Task: estimate the r2SCAN result for WCo7 (space group Fm-3m, no. 225).
Answer: Debye temperature from elastic wave velocities 427.4 K